C11b HfPd2 by WC → average volume per atom 17 Å³ per atom
BiSeBr (P63mc) by PET-OMAD-S+D3(BJ) (machine-learned potential) → average volume per atom 29 Å³ per atom
MoVIr2 (P4/mmm, no. 123) by PBEsol → bulk resistivity × MFP, directional mean 5.847 10⁻¹⁶ Ω m², basal-plane resistivity scaling figure of merit (ρ_0λ) 5.086 10⁻¹⁶ Ω m², bulk resistivity × MFP, c direction 8.342 10⁻¹⁶ Ω m², ν (Hill average) 0.287, aggregate compressional wave velocity V_P 5.800 km s⁻¹, speed of sound (shear waves, polycrystal) 3.171 km s⁻¹
HgTl2PbCl4 (C2/m, no. 12), (100) plane strained biaxially by -2% by r2SCAN → average volume per atom 31 Å³ per atom
BaZn4Ge2Si (P4/mmm, no. 123) by SevenNet-l3i5 (machine-learned potential) → average volume per atom 20 Å³ per atom
V2Ru (P4/mmm, no. 123) by LDA → average volume per atom 13 Å³ per atom
A15 Mo3Ir, +2% [111] uniaxial strain, lateral dimensions fixed by PBEsol (remark: without LO-TO splitting) → ω_max(Γ) 270 cm^-1
Y2HfTiN2O4 (C2, no. 5) by WC → conduction-band effective mass 0.77 m₀
CrCo2Al (I4/mmm) by LDA → magnetic moment per atom 0.8 μ_B/atom; vs measured: CrCo2Al (Fm-3m): saturation moment per atom 0.388 μB (ground state)
In2CdF4 (I4/mmm), +2.4% biaxial strain in the (001) plane by r2SCAN+rVV10 → lowest zone-centre optic mode frequency (negative when imaginary) 58.58 cm^-1
SrMg2Sb2O8 (R-3, no. 148), using the SrMg2P2O8 cell parameters by r2SCAN → ε_s 15
YAgSn (F-43m, no. 216) by OFR2 → DOS within ~0.2 eV of E_F 0.116 states/eV per atom